Computed values

[GGA-PBEsol] monoclinic ordered Al0.5Ga0.5NbO4 [No. 8], uniaxial strain ∥ [001]: +1%: cell volume per atom = 12.1 Å³ per atom
[DFT-LDA] orthorhombic Ti3Sn, P = 4 GPa: cell volume per atom = 16.4 Å³ per atom
[TM] Y3PdNiCuGa3 [P-6]: cell volume per atom = 18.3 Å³ per atom
[r2SCAN meta-GGA] Sr6Pt2Au [P-31m]: cell volume per atom = 39.0 Å³ per atom